First-principles data

MgVO2 (space group R-3m, rhombohedral) / DFT-HSE06 / computed least direct gap: 3.46 eV / density: 4.65 g/cm³ / energy above competing phases: -7 meV/atom